Computed values

PdSe [R-3m, rhombohedral] by optB86b-vdW → calculated energy band gap 0.00 eV [observed: PdSe (B34, P42/m): band gap = 0.2 eV (polycrystal, thermal gap, n-type)]
vacancy-ordered double perovskite Rb2SnCl6 [Fm-3m] by BLYP → compression modulus 9 GPa
SnGe3Te4 [R-3m] by PBEsol → mass per unit volume 6.501 g cm⁻³, mean nearest-neighbour (NN) spacing 2.982 Å, a-axis lattice constant 4.239 Å, c 41.71 Å, ⟨d⟩ from the Te site to its 6 NNs 3.003 Å
Pd2Si [P63/mmc, hexagonal], under 15 GPa by r²SCAN → a-axis lattice constant 4.113 Å, c 5.404 Å, mass per unit volume 10.11 g cm⁻³, mean nearest-neighbour (NN) spacing 2.484 Å, min. Pd–1NN distance 2.375 Å, longest Pd bond length in the first coordination shell 2.732 Å [observed: Pd2Si (P-62m) at ambient pressure: density = 9.59 g/cm³]
Ti2Rh [I4/mmm, tetragonal], under 10 GPa by r²SCAN → a-axis lattice constant 3.002 Å, c 9.609 Å, mass per unit volume 7.621 g cm⁻³, mean nearest-neighbour (NN) spacing 2.635 Å, min. Ti–1NN distance 2.635 Å, longest Ti bond length in the first coordination shell 3.243 Å [observed: Ti2Rh (MoSi2 type, I4/mmm) at ambient pressure: a = 3.078, c = 9.882 Å; Ti2Rh (phase not stated) at ambient pressure: density = 6.76 g/cm³]
C18H16S2 [P21/c, monoclinic] by r²SCAN (remark: doubtful: it includes the strain energy of another functional's geometry) → formation energy from the elements -0.09 eV per atom
EuPt [P63/mmc, hexagonal] by r²SCAN → V/N 25.6 Å^3/atom
K7Au5Sb4O16 [P2, monoclinic], fixed K7Ag5Sb4O16 cell by HSE06 → me* 0.55 m_0